Simulation summary

PET-OMAD-S (machine-learned potential) run on Mg3Ru in I4/mmm, neutral point defect V_Mg (site 3 of 3), supercell of 32 atoms, under ruthenium-rich conditions finished: formation energy = 1.1 eV
r2SCAN+D3(BJ) run on Ca4O6Pd in R-3c, point defect K_Ca (6-fold site), 1 out of 16 finished: substitution energy = 5.4 eV
evGW@r2SCAN run on AlGaInN3 in Cc finished: calculated widest gap near the Fermi level = 3.148 eV, calculated gap between filled and empty levels = 3.148 eV
DFT (r2SCAN) run on B4MoV2 in Immm, point defect Ga_B (9-fold site), 1 out of 20 finished: substitution energy = 3.2 eV
DFT (r2SCAN) run on diyttrium triselenide in Fddd, (001)-oriented surface, 12.1 Å thick finished: surface energy = 0.5 J/m2
DFT (r2SCAN) run on Al2Co2HfIr2Mn in P-4m2, point defect Hg_Al (8-fold site), 1 out of 8 finished: substitution energy = 3.4 eV
hybrid DFT (HSE06) run on MgAl2O4 in I41/amd, Au substituting for Al, 1 in 8 finished: substitution energy = 10.1 eV
PET-OMat-S (machine-learned potential) run on AuCu4 in I4/mmm finished: elastic constant C44 = 70.25 GPa, Poisson's ratio (Hill average) = 0.404, longitudinal speed of sound in a polycrystal = 3.944 km/s, transverse speed of sound in a polycrystal = 1.583 km/s, elastic Debye temperature = 226.5 K
r2SCAN+SOC run on GaMg in P-6m2, (11-20)-oriented surface, 9.5 Å thick finished: calculated band gap = 0.0 eV
hybrid DFT (HSE06) run on AgZn2AlSe4 in I-42m, (100) surface, 8.6 Å film finished: mean distance to the nearest neighbour = 2.376 Å, distance between the film's outermost nuclei = 8.894 Å, shortest distance between two atoms = 2.290 Å
hybrid DFT (HSE06) run on zinc-blende InAs in F-43m, W substituting for In, 1 in 16 (remark: doubtful: the moment doesn't fit the electron count, so bands are partly filled on this k-mesh) finished: net spin moment of the cell = 1.25 μB, largest spin moment on one atom = 0.915 μB
DFT-LDA run on CuAgZnSiS4 in Pc (remark: doubtful: it includes the strain energy of another functional's geometry) finished: formation energy = -0.6 eV/atom
DFT (PBEsol) run on Cu2NiPd in R-3m, (10-10)-oriented surface, 6.0 Å thick finished: work function = 4.9 eV
DFT (PBEsol) run on CoCu4Pt2 in Immm, (010)-oriented surface, 9.0 Å thick finished: density of states within about 0.2 eV of the Fermi level = 0.922 states/eV per atom, spin polarisation near the Fermi level = -57.10 %, largest spin moment on one atom = 1.990 μB
HISS run on Ag2Cl3Na in I4/mmm, (100)-oriented surface, 5.8 Å thick finished: ionization potential = 6.7 eV
DFT (r2SCAN) run on Sc3ZnN in R-3c, (10-10) surface, 7.1 Å film finished: work function = 3.1 eV
DFT (r2SCAN) run on CaNiGa2 in Cmcm, (110) surface, 3.7 Å film (remark: doubtful) finished: density of states within about 0.2 eV of the Fermi level = 0.543 states/eV per atom
HLE16 run on N2OZr2 in I4/mmm, (100)-oriented surface, 12.0 Å thick finished: calculated smallest direct gap = 2.350 eV
DFT (r2SCAN) run on LaYGa2Al2 in P-3m1, neutral Al vacancy, 24-atom cell finished: density of states within about 0.4 eV of the Fermi level = 0.566 states/eV per atom
DFT (r2SCAN) run on CoFe14Si in Cmmm, neutral point defect Si_Fe (site 3 of 6), 32 atoms per supercell finished: mean outward shift of the defect site's first shell of neighbours = 0.002 Å, largest shift of a host atom = 0.021 Å
DFT (r2SCAN) run on Ag3Cu7 in Pmmm, (110)-oriented surface, 6.1 Å thick (remark: doubtful) finished: density of states within about 0.2 eV of the Fermi level = 0.424 states/eV per atom
rVV10 run on PtSTe3Ti in P3m1, neutral point defect V_S, 24 atoms per supercell finished: density of states within about 0.4 eV of the Fermi level = 0.502 states/eV per atom, spin polarisation near the Fermi level = 21.46 %, net spin moment of the cell = 2.213 μB, largest spin moment on one atom = 0.600 μB
DFT (r2SCAN) run on N3Nb2Ta in P-3m1, point defect Zr_Nb (site 1 of 2), 1 out of 16 finished: substitution energy = -1.1 eV
PET-MAD-S 1.6 (machine-learned potential) run on AsSn2Te in R3m, point defect Al_As, 1 out of 7 finished: substitution energy = 0.9 eV